DFT results

[r²SCAN] PtNiGeSi [P2_1/m], under +2.25% shear between [001] and [010]: electronic DOS in a window of about ±0.2 eV centered on the Fermi energy = 0.351 states/eV per atom
[GGA-PBE] C15 ZrCo2 [Fd-3m], spins alternating (001) planes: electronic DOS in a window of about ±0.2 eV centered on the Fermi energy = 1.300 states/eV per atom, maximum atom-resolved spin moment = 0.000 Bohr magnetons, total energy with respect to the ferromagnetically initialised solution = 0.02 meV per Co atom
[SCAN] TiSnS2Se2 [C2/m], uniaxially strained by +2% along [010]: electronic DOS in a window of about ±0.2 eV centered on the Fermi energy = 0.213 states/eV per atom
[r²SCAN+D3(BJ)] SnNbS4 [P3m1], on the lattice of SnPtS4: electronic DOS in a window of about ±0.2 eV centered on the Fermi energy = 0.429 states/eV per atom